{"formula": "LaAlPAs", "sg": "Cm", "xc": "PBEsol+SOC", "remark": "doubtful: the gap is so narrow that the bands may be crossed or inverted", "calculated band gap E_g [eV]": 0.04}
{"formula": "PbHgSeTe", "sg": "P2/m", "xc": "vdW-DF2", "calculated band gap E_g [eV]": 0.00}
{"formula": "Co3 Cr2 Ir3", "sg": "Fmmm, #69", "case": "uniaxial strain ε = +0.75% along [100]", "xc": "DFT-PBEsol", "remark": "doubtful", "calculated band gap E_g [eV]": 0.00}
{"formula": "BaAg2AlS4", "sg": "I-42m", "xc": "DFT-HSE06", "calculated band gap E_g [eV]": 0.00}